near-interface N dangling bond with two Si back bonds for Si3N4 on polar-oriented Al0.25Ga0.75N, d = 5.4 Å into a-Si3N4 from the metal-polar (0001) Al0.25Ga0.75N interface (#1) by HSE06 (remark: one site in one model; this method missed its lab check) → transition level above valence band of Al0.25Ga0.75N (+1/0) 1.75 eV, transition level above valence band of Al0.25Ga0.75N (0/-1) 1.95 eV
V_Ga near the SiO2/Al0.25Ga0.75N interface on the polar faces of Al0.25Ga0.75N, site 3.2 Å inside Al0.25Ga0.75N from interface 1, where the metal face (0001) of Al0.25Ga0.75N meets SiO2, with 4 N nearest neighbours by r2SCAN (remark: one site in one model; not converged with the cell's size; the same calculation in HSE06 missed its lab check) → transition level above valence band of Al0.25Ga0.75N (-2/-3) 2.35 eV